Simulation summary

r2SCAN with HSE06 band edges predicts that a substitutional C dopant in 4H-Ge (P6$_{3}$/mmc, no. 194) (site 4e at 0 0 0.09, in the growth that favours it most) has a formation energy ΔE$_{f}$ with the Fermi level at the center of the bandgap of 2.39 eV.
HSE06 predicts that the random-alloy phase of Pt$_{0.133}$Mg$_{0.867}$S (Fm-3m, no. 225) has a theoretical band gap of 1.77 eV.